First-principles data

| crystal | symmetry | case | functional | remark | mean atomic volume [Å3/atom] |
|---|---|---|---|---|---|
| SnAg₂PbS₄ | I222 | - | PBEsol | doubtful: it relaxed to a cell whose proportions differ from the given one's by over 8% | 22.7 |
| orthorhombic perovskite VScO₃ | - | uniaxial strain ∥ [010]: +0.5% | r²SCAN | - | 10.2 |
| SnPb₅S₅Se | Pm | uniaxial strain ∥ [100]: +2% | r²SCAN | - | 27.2 |
| HfMo₄SiN₂ | P6̄m2 | - | vdW-DF3-opt2 | - | 13.6 |
| FePt2Ni | P4/mmm | +1% uniaxial strain along [100] | MACE-MPA-0 (machine-learned potential) | - | 13.8 |
| Fr9Bi2Sb | Immm | - | r²SCAN | - | 54.4 |
| Hf₆CO₂ | P3̄1m | - | HSE06 | - | 15.6 |
| Sn₃Zn₃Se₅Te | C2/m | - | r²SCAN | - | 23.9 |